First-principles data

Calculations on Ni2B2ClF9 (P1, #1) (near configuration) with HISS (remark: not the ground state) yield a calculated widest band gap in the vicinity of the Fermi level of 5.853 eV, a calculated electronic gap between occupied and empty levels of 5.853 eV, a net spin magnetisation per cell of 8 Bohr magnetons and a largest on-site spin moment of 1.822 Bohr magnetons. With r2SCAN+rVV10, we obtain for Br on the O site (Br_O) in Sn2CN2O (Pccn, #56) (1 out of 8) (remark: doubtful: it includes the strain energy of another functional's geometry) a substitution energy E_sub of 3.86 eV. Calculations on CoPdPt3Ni4 (Fmm2) with EAM (force field) yield a V/N of 12.5 Å3/atom. With r2SCAN+SOC, we obtain for the (0001) surface of Ca2RuZn6 (P-3m1) (11.6 Å film) a calculated VBM–CBM gap of 0.00 eV. With r²SCAN, we obtain for W on the Ti site (W_Ti) (site 1 of 2) in gamma-trititanium pentoxide (C2/c, #15) (x_W = 4.17%) (remark: doubtful: a missing or small moment may come from starting with too little spin, or none) an average DOS within approximately ±0.4 eV of the Fermi level of 0.621 states/eV per atom. Calculations on the (100) face of Rb2AgPS4 (P-1, #2) (slab thickness = 11.5 Å) with mBEEF yield an E_vac − E_VBM of 4.48 eV. Calculations on the (110) face of Ba3Mg2 (P4/mmm, #123) (slab thickness = 6.0 Å) with PBEsol yield a specific surface energy of 0.41 J/m^2. With LDA, we obtain for Bi on the Po site (Bi_Po) in La2S2Po (P-3m1, #164) (x_Bi = 16.7%) (remark: doubtful: the moment doesn't fit the electron count, so bands are partly filled on this k-mesh) a calculated widest band gap in the vicinity of the Fermi level of 0.992 eV and a calculated electronic gap between occupied and empty levels of 0.000 eV. With HSE06, we obtain for the (010) face of Ca3Ni2Ga3 (C2/m, #12) (slab thickness = 6.1 Å) an electron work function of 3.46 eV. Calculations on the (100) face of LaIrGe2Si (I4mm, #107) (slab thickness = 4.4 Å) with r²SCAN yield a calculated VBM–CBM gap of 0.00 eV. With LDA, we obtain for ordered SrSi0.25Ge0.75F (Pm, #6) (remark: doubtful: it includes the strain energy of another functional's geometry) a ΔHf of -2.43 eV per atom. Calculations on a neutral Ta monovacancy (v_Ta) (site 1 of 2) in HfTa2VC3 (R3m, #160) (28 atoms per supercell) with HSE06 yield an average DOS within approximately ±0.4 eV of the Fermi level of 0.301 states/eV per atom. With PBEsol, we obtain for ordered Hg0.6Zn0.4Se0.4Te0.6 (Cm, #8) a ΔHf of -0.29 eV per atom. Calculations on Se substituting for S (next to 2 Au) in LaAuS2 (Pc) (1 in 16) with r2SCAN+D4 yield a substitution energy E_sub of 0.46 eV. With r²SCAN, we obtain for the (101) surface of NbAu4 (I4/mmm) (11.4 Å film) a specific surface energy of 1.45 J/m^2. Calculations on NbCoGe (P63mc, #186) with PBEsol yield a V/N of 14.2 Å3/atom.